Calculations on wurtzite ZnO with Cd on 25% of the cation sites ((0001) film at +1% biaxial strain, one quasi-random Zn36Cd12O48 cell) with r2SCAN+rVV10 yield a crystal volume per cation-sublattice site of 25.49 Å3, a c/a lattice parameter ratio of 1.562, a ⟨u⟩ of 0.3888 and a half the trace of the in-plane stress tensor (tensile positive) of 1.7 GPa.
With r2SCAN+rVV10, we obtain for the etch step Cl2(g) → Cl (on 1 As) + Cl (on 1 Ga) (Cl2 breaking its Cl-Cl bond) on clean GaAs(110) (1.35 nm² cell) (remark: not checked against measurements) a reaction energy ΔE<sub>r</sub> from the isolated reactants to the product of -2.90 eV.
Calculations on the Pt<sub>Si</sub> defect in β-silicon nitride (charge -4, Pt relaxed off the site, no free-carrier scattering, 1e20 defects/cm³, averaged over directions) with PBEsol (partly with r2SCAN force constants) + T-matrix and Boltzmann transport (remark: the same calculation in r2SCAN missed its lab check on dopants that give free carriers; the defect's scattering is probably a little low; this method makes the pure crystal's conductivity far too high) yield a phonon thermal conductivity at 300 K with defect-induced force-constant changes but no mass difference of 68.2 W/(m·K).
With HSE06, we obtain for the V<sub>Si</sub>-Zr<sub>Si</sub> complex in alpha-quartz silica [P3<sub>2</sub>21, trigonal] (charge -1, spin 1/2, about C1 symmetry, nucleus: Si with 4 O at 1.59 to 1.71 Å, 2.43 Å from the atom with the most spin) (remark: the isotropic part lacks core polarization) a Fermi-contact hyperfine coupling a for silicon-29 of 10.1 MHz and an axial spin-dipolar term b of the ²⁹Si A-tensor (A∥ = a<sub>iso</sub> + 2b) of -0.56 MHz.
Calculations on the reaction HfCl4 → HfCl3* + Cl* at a full inhibitor layer of (dimethylamino)trimethylsilane (bound by SiMe3(NMe2) + H* → SiC3H9* + C2H7N; 2.5 per nm²) on amorphous HfO<sub>2</sub> with 6.7 OH/nm² (1.19 nm² cell, gas at 10 Pa) with transition-state theory on HSE06-D3(BJ)//r2SCAN+rVV10 (remark: not checked against measurements; a higher saddle may lie on the way; from a constrained structure, not a true saddle; one patch of a glass that a learned potential made; with estimated vibrations) yield an Arrhenius activation energy E<sub>a</sub> with the adsorbed state as initial state, T = 250 °C of 0.38 eV, a log10 of the surface reaction rate constant relative to the adsorbed state, k in s⁻¹, T = 250 °C of 9.8, a log10 of the reverse rate constant in s⁻¹ at 250 °C of 7.3 and a log₁₀ of the forward reaction rate per surface site (s⁻¹) at 250 °C, back reaction ignored of 4.1.
Calculations on monolayer HfS2 on a polar monolayer of CuInP2S6 (√3×√3 on 1×1 cells, rotated by 30°, the polar layer strained to fit, as the polar layer's dipole switches from away from HfS2 to toward it) with HSE06-D3(BJ) on r2SCAN+rVV10 geometries (remark: not checked against measurements) yield an electrostatic potential step change, top minus bottom vacuum of 1.131 V.
With PBE0-D3(BJ)//ωB97X-D3(BJ), we obtain for gaseous Mo(NtBu)⁻ (quartet, anion of: (tert-butylimido)molybdenum) a sextet–quartet electronic energy gap, E(sextet) − E(quartet) of 0.10 eV.
With rev-vdW-DF2, we obtain for the reaction Mo(HN(CH3)2)(N(CH3)2)N* → Mo(N(CH3)2)N* + HN(CH3)2* on Mo/N-terminated β-Mo2N(001) (remark: this method puts whole depositions too far uphill) an energy of reaction with all species adsorbed separately of -0.12 eV.
Calculations on an ordered monolayer of the thiol C18H38S (R-SH → RS* + H*, R = octadecyl, H* on a surface anion) on bare anatase TiO2(101) (3.45 molecules per nm², 2 per cell) with r2SCAN+rVV10 on rev-vdW-DF2 geometries (remark: this kind of calculation missed its lab check; such changes were mostly too negative; protons moved, so the layer isn't quite the equation's product) yield a surface-dipole contribution to the work function change on coating (vacuum-level step, no band bending) of -1.74 eV.
Calculations on an O atom (neighbours Ga at 2.03 Å (which has 5 O), In at 2.03 Å (4 O), In at 2.27 Å (5 O), In at 2.28 Å (5 O); 2.56 Å from the defect) at an O vacancy holding one H (charge +1; as H on metal; the missing O was bonded to 4 In; nearest metals In at 2.0 Å, In at 2.3 Å, In at 2.5 Å, In at 2.7 Å and In at 3.6 Å) in amorphous indium gallium zinc oxide with an atomic ratio of In:Ga:Zn = 2:1:1 with r2SCAN ΔSCF (remark: not checked against measurements; a learned potential made the glass; without the cell's charged background, about 0.2 eV higher per unit of positive charge) yield an E<sub>B</sub>(O 1s) − ⟨E<sub>B</sub>(O 1s, defect-free film)⟩ of 0.54 eV.
With PBEsol, we obtain for intergranular diffusion of Cu along the Σ5 (310)[001] symmetrical tilt boundary in fcc Au (remark: the same calculation in r2SCAN missed its lab check) a vacancy-mediated migration barrier of substitutional Cu on Au sites along [001], as an Cu–vacancy pair of 0.69 eV, a Cu interstitial/interstitialcy migration energy, [001] direction of 0.36 eV and a Cu interstitial/interstitialcy migration energy, [1-30] direction of 0.76 eV.
Calculations on I (iodine) [Immm, orthorhombic] (r2SCAN structure, axes a < b < c) with r2SCAN + SOC + Boltzmann transport with a constant mean free path (remark: the same calculation in r2SCAN missed its lab check; without dispersion, so weakly bound layers or chains may lie too far apart; the lattice has imaginary phonons at 295 K in one or more functionals; so anisotropic that a polycrystal's value can lie far from the mean; numerically unsure, as it hardly conducts in one direction) yield a 1/(e·abs(mean R<sub>H</sub>)) at 295 K of 1.45 ×10²² cm⁻³.
With r2SCAN+rVV10, we obtain for the reaction Mo(cht)(CO)3 → Mo(cht)(CO)2* + CO (Mo(cht)(CO)3 = tricarbonyl(cycloheptatriene)molybdenum) on amorphous Ta<sub>2</sub>O<sub>5</sub> with 4.7 OH/nm² (1.27 nm² cell) (remark: this method missed its lab check on barriers; one patch of a glass that a learned potential made; other bonds change too; the slab has a lower form) an activation barrier from the adsorbed state of 1.55 eV and a ΔE‡ relative to the separated reactants of 0.14 eV.
Calculations on an In atom (with a share of the trapped electrons; neighbours O at 2.07, 2.09 and 2.27 Å; nearest metal Zn at 2.45 Å; 4.27 Å from the defect) at interstitial H (charge -1; as a hydroxyl; nearest metals Ga at 2.5 Å, Zn at 2.6 Å, Zn at 2.6 Å, In at 2.6 Å and Zn at 2.7 Å) in amorphous indium gallium zinc oxide with an atomic ratio of In:Ga:Zn = 1:1:4 with r2SCAN ΔSCF (remark: not checked against measurements; a learned potential made the glass; it may ionize in a larger cell; metals trap two of the electrons, and in HSE06 such forms are almost never as stable as charge +1; without the cell's charged background, about 0.2 eV higher per unit of positive charge) yield an E<sub>B</sub>(In 3d) − ⟨E<sub>B</sub>(In 3d, defect-free film)⟩ of -0.75 eV.
Calculations on the dissociation of adsorbed MoO<sub>2</sub>F<sub>2</sub> into adsorbed MoOF<sub>2</sub> and O on Mo(110) with harmonic transition-state theory on rev-vdW-DF2 (remark: this method missed its lab check on barriers; it probably has a faster way to split) yield a log10(k<sub>f</sub>/s⁻¹) at 200 °C of 10.5, a log10(k<sub>f</sub>/s⁻¹) at 300 °C of 10.9, a log10(k<sub>f</sub>/s⁻¹) at 400 °C of 11.2, a log10(k<sub>rev</sub>/s⁻¹) at 300 °C, per site at unit coverages of 7.3 and a log10 of the reaction probability per gas-surface collision at 300 °C of 0.0.
Calculations on the aqueous equilibrium [Sr(H2O)9]²⁺ + C2H3O2⁻ ⇌ [Sr(C2H3O2)(H2O)8]⁺ + H2O (ligand, in any protonation state: acetate) with ωB97M-V/SMD//B3LYP-D4 with no outer waters (remark: this method missed its lab check; the method's mean absolute error on like measurements is 8.1 log units) yield a base-10 logarithm of the binding constant K at 25 °C of 2.5 and a standard reaction free energy ΔG° at 25 °C of -14.5 kJ/mol.
Calculations on an O vacancy with added 2 F near the interface of amorphous Al2O3 on amorphous InGaZn4O7 (0.7 Å into the amorphous Al2O3 from interface 1) with HSE06 (remark: one site in one model; shallow levels aren't counted) yield a q for E<sub>VBM</sub> ≤ E<sub>F</sub> ≤ E<sub>CBM</sub> in a-InGaZn<sub>4</sub>O<sub>7</sub> of 0.00 e.
Calculations on the B<sub>C</sub> defect in 3C-silicon carbide with r2SCAN with HSE06 band edges (remark: a further charge may be stable; this method missed its lab check) yield an upper limit of the stable charge-state range of 0.00 e and a lowest stable defect charge state of -1 e.
Calculations on gaseous Rh2(C3H3N2)2(CO)4 (C3H3N2 has SMILES c1cn[n-]c1) (from the crystal with space group Pnma, 4 formula units per primitive cell) with rev-vdW-DF2 yield a dipole moment magnitude of 2.68 D, an average rhodium–carbon bond length of 1.854 Å and an average rhodium–nitrogen bond length of 2.068 Å.
With PBE0-D3(BJ)//ωB97X-D3(BJ), we obtain for the gas-phase silylation Ni(CH2CHCH2)Cp + SiH2Cl2 → Ni(SiHCl2)Cp + CH3CHCH2 (remark: not checked against measurements; a ground state's spin is unsure) a H(products) − H(reactants) at 298 K of 41.0 kJ/mol.
Calculations on the gas-phase dissociative electron attachment e⁻ + MoCp2(OMe) → MoCp2 + OCH3⁻ with B2GP-PLYP-D3(BJ)//ωB97X-D3(BJ) (remark: not checked against measurements) yield a thermochemical threshold at 0 K of 1.33 eV.
Calculations on the reaction COOH* → COH* + O* on Rh(211) with rev-vdW-DF2 (remark: this method missed its lab check) yield a forward activation barrier from the adsorbed reactant of 1.35 eV.
Calculations on the reaction CH3CHC(O)CCHCHC* + O* → CH3CC(O)CCHCHC* + OH* on Ir(111) with optB88-vdW//rev-vdW-DF2 (remark: not checked against measurements) yield an energy of reaction with all species adsorbed separately of 0.33 eV.
Calculations on a wurtzite Zn<sub>0.67</sub>Mg<sub>0.33</sub>O(0001) film sandwiched between Ti-terminated TiN(111) electrodes under short-circuit conditions (8 cation planes thick, ordered alloy with zigzag chains of the rarer cation, rock-salt TiN strained to fit the film, single domain) with LDA on r2SCAN+rVV10 geometries (remark: the same calculation in HSE06 missed its lab check; the electrode is strained by up to 6.1%; an interface reacted; carriers spilled into the film in r2SCAN+rVV10, so barriers and fields reflect a pinned band edge, not the interface) yield an electron SBH at the interface on the tail side of the polarization vector of -1.19 eV, an electron SBH at the interface on the head side of the polarization vector of 0.04 eV, a hole injection barrier at the electrode from which the polarization points away of 2.82 eV and a Φ<sub>p</sub> (P pointing toward the interface) of 1.59 eV.